Calculated properties

Crystal	System	Theory	Remark	Result
the gas-phase dissociation InO(OH) → In(OH) + O	-	CCSD(T)//ωB97X-D3(BJ)	not checked against measurements	bond dissociation energy at 0 K 2.39 eV
interstitial O in amorphous In-Ga-Zn-O with an In:Ga:Zn atomic ratio of 1:4:1	peroxide site, bond lengths at q = 0: O(1)–Ga 1.92 Å, O(1)–Ga 1.95 Å, O(2)–Zn 2.07 Å, O(2)–In 2.25 Å	HSE06 (relaxed in HSE06)	a learned potential made the glass; not checked against measurements, and a related check on crystals missed; the RPA puts such levels lower in energy; one site in one model	transition level below conduction band (0/-2) 1.41 eV
amorphous oxide with a metal composition of In:Ga:Zn = 4:2:3	Zn atom (neighbours O at 1.87, 1.89 and 2.09 Å; nearest metal Ga at 2.97 Å; 2.06 Å from the defect) at an O vacancy (charge +1; the missing O was bonded to 1 In, 1 Ga and 2 Zn; nearest metals Ga at 1.7 Å, Zn at 2.1 Å, Zn at 2.2 Å, In at 2.4 Å and Zn at 3.5 Å)	r2SCAN	a learned potential made the glass; this form is never the stable one in HSE06	net s spin on the atom (in its PAW sphere) 0.004 electrons; net p spin on the atom (in its PAW sphere) 0.015 electrons; net d spin on the atom (in its PAW sphere) 0.020 electrons
(101)-oriented alpha-cristobalite SiO2 with 4.9 surface NH2 sites per nm²	band of the torsion of CH3 bonded to N (one mode per cell) at the reacting site after the step N-H* + Hf(NEtMe)4 → N-Hf(NEtMe)3* + HNEtMe, simulation cell of 1.6 nm²	PBEsol	not checked against measurements; one of several forms of this termination; the product may have lower forms	infrared intensity (per cell, field normal to the surface) 0.0 km/mol